crystal; case; functional; remark; nuclear quadrupole coupling constant C_Q of ¹⁷O [MHz]; EFG asymmetry parameter η
amorphous InGaZnO4; "O atom (bonded to 1 In and 3 Ga; 3.83 Å from the defect) at interstitial H (charge -1; as H on metal; nearest metals Zn at 1.6 Å, Ga at 1.7 Å, Zn at 3.0 Å, Zn at 3.2 Å and Ga at 3.3 Å)"; r2SCAN; "such values missed their lab check; a learned potential made the glass; usually not the lowest form at this charge"; 1.90; 0.34